Calculated properties

Task: estimate the rev-vdW-DF2 result for solid Ti(C15H39N4Si3)(NHtBu) (C15H39N4Si3 has SMILES C[Si](C)(C)[N-]CCN(CC[N-][Si](C)(C)C)CC[N-][Si](C)(C)C) (molecular crystal, space group Cc, 2 formula units per primitive cell, hypothetical packing copied from the Zr analogue, an ordered model of a disordered crystal).
Answer: density 1.161 g/cc, unique-axis lattice constant 20.200 Å and lowest optical phonon frequency at Γ 12 cm⁻¹

Q: What does r2SCAN+rVV10 give for Eu-doped, O-deficient tetragonal Hf₀.₅Zr₀.₅O₂ (P42/nmc) with Eu on 12.5% of cation sites and compensating vacancies on 3.12% of O sites (cell and ions relaxed to zero stress, single Hf₁₄Zr₁₄Eu₄O₆₂ SQS cell) (remark: the tetragonal cell is distorted, and is tetragonal only on average; nearer to cubic than to tetragonal)?
A: The density is 8.226 g/cc and the effective phonon frequency of the polar modes is 252 cm⁻¹.

Task: estimate the PBEsol result for random substitution of aluminum by niobium in aluminum in Fm3̄m, cubic (5.8 defects per 100 lattice sites).
Answer: density 3.16 g/cc and volume change relative to the perfect crystal with the same number of lattice sites (uncertainty at least 0.5 percentage points) -0.1 %

Task: estimate the r2SCAN+rVV10 result for wurtzite GaN doped with 25% Cr on the cation sites (cell and ions relaxed to zero stress, single Ga₃₆Cr₁₂N₄₈ SQS cell) (remark: an electronic state is unsure).
Answer: density 5.789 g/cc